We ran HSE06 hybrid DFT on N on O's site in amorphous Ga-Zn oxide (Ga:Zn = 5:1) (at an O site originally bonded to Ga at 1.86 Å, Ga at 1.89 Å, Ga at 1.98 Å, Fermi level at the conduction band minimum, against ½N2 and ½O2) (remark: a learned potential made the glass; not checked against measurements, and a related check on crystals missed; one site in one model; may include the glass's own relaxation) and found that its formation energy (charge +1) is 6.37 eV and its formation energy (charge -1) is 2.83 eV.
We ran r2SCAN meta-GGA on GaAs:Be (F-43m, N_Be = 8.1×10²⁰ cm⁻³, 3.7% of Ga sites) (periodic array of neutral dopants, at the undoped r2SCAN lattice, no spin-orbit coupling) (remark: the same calculation in HSE06 missed its lab check) and found that its rise of the absorption edge is 0.493 eV, its optical effective mass of the holes is 0.419 m_e and its unscreened plasma energy is 1.64 eV.
We ran r²SCAN+rVV10 on the etch step (*Si)(*SiH)2Si(OH) + HF(g) → (*Si)(*SiH)SiF(OH) + *SiH2 (HF breaking the Si-Si chain bond) on Si(110), with one H on each top Si atom (1.25 nm² cell) and found that its change in the cell's outward dipole (at the transition state, from the surface before the step) is -0.03 e Å, its Hirshfeld charge of the reacting F atom (at the transition state) is -0.21 e, its Hirshfeld charge of the reacting H atom (at the transition state) is 0.02 e and its change in the cell's outward dipole (with the products adsorbed, from the surface before the step) is 0.04 e Å.
We ran r2SCAN meta-GGA on an O atom (bonded to 1 In and 2 Ga; 3.45 Å from the defect) at interstitial H (charge -1; as H on metal; nearest metals In at 1.8 Å, In at 2.0 Å, Ga at 2.8 Å, In at 3.0 Å and Ga at 3.7 Å) in amorphous oxide of In and Ga in the atomic ratio 3:1 (remark: such values missed their lab check; a learned potential made the glass; usually not the lowest form at this charge) and found that its quadrupole coupling C_Q of ¹⁷O is 4.91 MHz and its field-gradient asymmetry η is 0.20.
When the Cu–Rh pair (neutral atoms, isolated) (lowest electronic state found) is calculated with scalar-relativistic r²SCAN, the energy of the next electron configuration found above the lowest (0.9 Å apart) is 0.68 eV, the energy of the next electron configuration found above the lowest (1 Å apart) is 0.86 eV, the energy of the next electron configuration found above the lowest (1.4 Å apart) is 0.70 eV, the energy of the next electron configuration found above the lowest (1.5 Å apart) is 0.32 eV, the energy of the next electron configuration found above the lowest (1.6 Å apart) is 0.04 eV and the energy of the next electron configuration found above the lowest (1.8 Å apart) is 0.13 eV.
We ran HSE06 on r²SCAN geometries on a Ga atom (neighbours O at 1.83, 1.83, 1.84 and 1.88 Å; nearest metal Zn at 3.06 Å; 2.4 Å from the defect) at interstitial H (charge +1; as a hydroxyl; nearest metals Ga at 2.4 Å, Zn at 2.5 Å, Zn at 2.5 Å, Zn at 2.6 Å and Zn at 2.8 Å) in amorphous Ga-Zn oxide (Ga:Zn = 1:2) (remark: such values missed their lab check; a learned potential made the glass; includes a lasting rearrangement of the glass) and found that its quadrupole coupling C_Q of ⁷¹Ga is 11.9 MHz and its field-gradient asymmetry η is 0.11.
When Sn on Si's site next to interstitial O in alpha-quartz SiO2 (P3221) (charge +2, spin 1, about C1 symmetry, nucleus: Si with 4 O at 1.56 to 1.92 Å, 2.77 Å from the atom with the most spin) is calculated with HSE06 hybrid DFT (remark: the isotropic part lacks core polarization), the isotropic ²⁹Si hyperfine coupling a is -8.78 MHz and the axial ²⁹Si hyperfine coupling b (A∥ = a + 2b) is -2.73 MHz.
When the gas-phase dissociative ionization e⁻ + RhMeF → RhMe⁺ + F + 2 e⁻ is calculated with ωB97M-V//ωB97X-D3(BJ) (remark: not checked against measurements), the thermochemical threshold energy at 0 K is 11.56 eV.
We ran r²SCAN on r²SCAN+rVV10 geometries on a C atom (bonded to H and 2 C, and to Ti of the surface; C-C 1.48 Å, C-surface Ti 2.26 Å) of intact adsorbed pyridine on bare (100) face of TiN (coverage 0.86 per nm²) and found that its Bader charge of C (ground state) is -0.20 e, its Bader charge of C (with the core hole, counting its charge) is -1.18 e and its adsorbate's gain of Bader electrons with the core hole (which overstates the charge transfer) is 0.64.
When the reaction Ru(EtCp)2 → C14H17Ru* + H* (by C-H scission; Ru(EtCp)2 = bis(ethylcyclopentadienyl)ruthenium) at a full inhibitor layer of butylphosphonic acid (bound by BuPO3H2 → PC4H10O3* + ½ H2; 5.4 per nm²), less one molecule per cell, on bare copper(111) (1.48 nm² cell, gas at 10 Pa) is calculated with transition-state theory on rev-vdW-DF2//r²SCAN+rVV10 (remark: not checked against measurements; an unconfirmed saddle; assumes that the H is carried off; the inhibitors move aside, over an unknown barrier; the reference layer relaxed to a lower form; with estimated vibrations), the log10 of the net rate per site in s⁻¹, ignoring competing reactions (150 °C) is -29.2, the log10 of the net rate per site in s⁻¹, ignoring competing reactions (250 °C) is -23.7 and the log10 of the net rate per site in s⁻¹, ignoring competing reactions (350 °C) is -20.0.
When polar orthorhombic (Pca21) HfO2 with Gd on 12.5% of the cation sites and compensating vacancies on 3.12% of the O sites (stress-free, one quasi-random Hf28Gd4O62 cell, single domain, axis 1 the long one and 3 along the polarization as counted from fluorite) is calculated with HSE06 hybrid DFT (remark: not checked against measurements), the piezoelectric constant e33 is -0.73 C/m², the piezoelectric constant e31 is -0.68 C/m², the piezoelectric constant e32 is -1.03 C/m², the piezoelectric constant e15 is 0.06 C/m² and the piezoelectric constant e24 is 0.57 C/m².
When the gas-phase dissociative electron attachment e⁻ + TaEtCl4 → TaCl4 + C2H5⁻ is calculated with ωB97M-V//ωB97X-D3(BJ) (remark: not checked against measurements), the thermochemical threshold energy at 0 K is 2.40 eV.
When H2 adsorbed on amorphous HfO2 (6.7 OH nm⁻²) with co-adsorbed MoCl4 and Cl from MoCl5 dissociation (1.19 nm² cell) is calculated with r²SCAN+rVV10 (remark: one patch of a glass that a learned potential made), the shortest distance from the molecule's H to the surface's Mo is 2.95 Å and the net Bader charge of the adsorbed molecule is 0.00 e.
We ran DFT-LDA on Pca2₁ ZrO2 with 6.25% La on cation sites and 3.12% F on anion sites (stress-free, one quasi-random Zr30La2O62F2 cell) (remark: not checked against measurements) and found that its mean optical permittivity is 5.38.
We ran ωB97M-V/C-PCM//B3LYP-D4 on the aqueous cleavage of the Sn-O bond of Sn(OH)3-OZn(OH)(H2O)2 (a cluster model of an oxide of In, Ga, Zn or Sn, such as IGZO or ITO) by H2O2 (keeping its O-O bond) (3 further explicit waters, etchant at 1 mol/L, a path on which the metal first binds the new group) (remark: this method missed its lab check; includes the metal's uptake of water; the metal may hold too few waters; forms with a further bridge, which can be much lower, were left out) and found that its Gibbs energy of the product complex relative to the separated reactants (25 °C) is -57.8 kJ/mol.
We ran LAK ΔSCF on r²SCAN geometries on an In atom (with a share of the trapped electrons; neighbours O at 2.10, 2.16, 2.18, 2.20 and 2.57 Å; nearest metal In at 3.04 Å; 1.93 Å from the defect) at an O vacancy (charge 0; the missing O was bonded to 3 In; nearest metals In at 1.8 Å, In at 1.9 Å, In at 2.3 Å, Ga at 3.2 Å and Zn at 3.6 Å) in low-density a-InGaZnO4 model with ρ = 4.75 g·cm⁻³ (remark: not checked against measurements; a learned potential made the glass) and found that its core-level In 3d binding-energy shift (relative to its element's mean in the defect-free film) is -0.64 eV.
When gas-phase H⁺ formation via e⁻ + SH → S + H⁺ + 2e⁻ is calculated with CCSD(T)//ωB97X-D3(BJ) (remark: not checked against measurements), the thermochemical threshold energy at 0 K is 17.19 eV.
When a free-standing Hf0.5Zr0.5O2 slab (parent phase: monoclinic P21/c, orientation: (111), cation layers: 5) (Hf and Zr in alternate planes, with 3 HCl taken up on each face per 49 Å² cell) is calculated with r²SCAN+rVV10 (remark: not checked against measurements; sensitive to the arrangement of H), the mean cation Bader charge in cation layer 1 (counted from the face with the higher vacuum level) is 2.64 e, the mean cation Bader charge in cation layer 2 (counted from the face with the higher vacuum level) is 2.66 e, the mean cation Bader charge in cation layer 3 (counted from the face with the higher vacuum level) is 2.66 e, the mean cation Bader charge in cation layer 4 (counted from the face with the higher vacuum level) is 2.66 e and the mean cation Bader charge in cation layer 5 (counted from the face with the higher vacuum level) is 2.64 e.
When Mo_5 on single-layer MoS2 (unreacted with the surface) is calculated with DFT (PBEsol) (remark: the same calculation in r2SCAN+rVV10 missed its lab check; rests on an intact structure that is metastable against reacting with the surface; the flat form isn't level), the energy of the heaped or upright form less the flat-lying form is -1.69 eV.
When the reaction RuO4* → RuO3* + O* on Ru(0001) precovered with 5.9 NH per nm² (1.02 nm² cell) is calculated with optB88-vdW//rev-vdW-DF2 (remark: the same calculation in rev-vdW-DF2 missed its lab check on clean surfaces' barriers), the energy of the transition state relative to the gas-phase reactant is -4.00 eV.
We ran ωB97X-D3(BJ) on the reactant-side complex (gas-phase insertion, ZrCl4 + SiCl2 → Zr(SiCl3)Cl3) (singlet) and found that its Zr-Cl distance (bond that the reaction breaks) is 2.67 Å, its Zr-Cl Mayer bond order (bond that the reaction breaks) is 0.42, its Zr-Si distance (bond that the reaction forms) is 3.27 Å, its Zr-Si Mayer bond order (bond that the reaction forms) is 0.03, its Si-Cl distance (bond that the reaction forms) is 2.24 Å and its Si-Cl Mayer bond order (bond that the reaction forms) is 0.84.
When a zero-bias junction of w-Al0.67Sc0.33N(0001) with Ti-terminated TiN(111) on both sides (6 cation planes thick, ordered alloy with zigzag chains of the rarer cation, rock-salt TiN strained to fit the film, abrupt single-domain model) is calculated with TASK on r²SCAN+rVV10 geometries (remark: the same calculation in r2SCAN+rVV10 missed its lab check; the electrode is strained by up to 5.6%; the film is so thin that its interfaces distort its middle; includes any change in the interface's bonding), the change in the electron barrier on polarization switching (pointing away from the electrode minus toward it) is -1.48 eV.
We ran rev-vdW-DF2//PBE0-D3(BJ) on the gas-phase reaction Si(CH3)3(OC(CF3)(CHC(CF3)(O))) → Si(CH3)3(OH) + CF3CCC(CF3)O (remark: not checked against measurements) and found that its reaction enthalpy at 298 K is 190.2 kJ/mol.
We ran HSE06-D3(BJ)//r²SCAN+rVV10 on the ligand transfer F* + SiCl4 → Cl* + SiFCl3, which hands Cl to the added Al atom (originally bonded to 5 F; already with 2 Cl in place of as many F) on α-AlF3(01-12) with one extra AlF3 formula unit (1.92 nm² cell) (remark: not checked against measurements; a state may be metastable) and found that its reaction energy (from the separated reactants to the separated products, in the surface's lowest form found) is -0.11 eV.